We ran LDA on CoNbSi (F-43m, cubic) and found that its lowest optical phonon at the zone centre (negative if imaginary) is 298.3 cm⁻¹. When ZnIr2Y (R3m, rhombohedral) is calculated with GGA-PBEsol, the lowest optical phonon at the zone centre (negative if imaginary) is 83.65 cm⁻¹. When CsHS (P21/m, monoclinic) is calculated with HSE12, the lowest optical phonon at the zone centre (negative if imaginary) is 26.34 cm⁻¹. When LaCoNiP2 (I-4m2) (+2% biaxial strain in the (001) plane, other dimensions held) is calculated with PET-OMat-S (machine-learned potential), the lowest optical phonon at the zone centre (negative if imaginary) is 79.98 cm⁻¹. We ran r²SCAN on Ag3Sc2 (I4/mmm, tetragonal) (at p = 2.5 GPa) and found that its lowest optical phonon at the zone centre (negative if imaginary) is 94.17 cm⁻¹. We ran GFN1-xTB (tight binding) on WZ InAs (under uniaxial strain of +2% in the [11-20] direction, other dimensions fixed) and found that its lowest optical phonon at the zone centre (negative if imaginary) is 20.25 cm⁻¹. We ran r²SCAN+D3(BJ) on BiIn2SbTe6 (Pm) (+1.5% biaxial strain in the (001) plane) and found that its lowest optical phonon at the zone centre (negative if imaginary) is 28.87 cm⁻¹. We ran r²SCAN on TiBa3Se5 (I4/mcm, tetragonal) (lattice fixed to that of Ba3SiSe5) and found that its lowest optical phonon at the zone centre (negative if imaginary) is 43.37 cm⁻¹.